Computed values

Calculations on ZrNbW2N4 [Pmm2] (-1% biaxial strain in the (001) plane) with PET-OMat-S (machine-learned potential) yield an energy relative to the unstrained cell of 3.881 meV/atom and a mean in-plane stress, positive in tension of -5.808 GPa. With DFT-PBE, we obtain for ZrTi4V2N7 [R3m] (+2% biaxial strain in the (0001) plane) (remark: doubtful) an energy relative to the unstrained cell of 11.95 meV/atom. Calculations on β-cristobalite SiO2 [I-42d] (+1.5% biaxial strain in the (001) plane) with Vashishta (force field) yield an energy relative to the unstrained cell of 0.809 meV/atom and a mean in-plane stress, positive in tension of 0.590 GPa. Calculations on oldhamite (CaS) (+4.5% shear strain between [110] and [001]) with DFT-PBE yield an energy relative to the unstrained cell of 4.936 meV/atom and a shear stress of 1.503 GPa.